Computed values

At the DFT (r2SCAN) level, SrPbF4 in P4/mmm shows a volume of 16.7 Å³/atom. According to DFT (r2SCAN), Ba2Cu9S8 in Immm (no spin) has a volume of 17.9 Å³/atom. According to hybrid DFT (HSE06), Ni2OF3 in Amm2 has a net moment of 0.00 μB/atom. At the DFT (r2SCAN) level, BiPt2ScO8 in C2/m shows an energy of formation of -1.32 eV/atom.